[PET-OMat-S (machine-learned potential)] RbCsMgCl4 (I4mm): isotropic shear modulus μ (Hill approximation) = 8.96 GPa, VRH Young's modulus = 23.10 GPa, elastic stiffness constant C11 = 34.92 GPa, elastic stiffness constant C12 = 10.19 GPa, elastic stiffness constant C13 = 10.50 GPa, elastic stiffness constant C33 = 32.29 GPa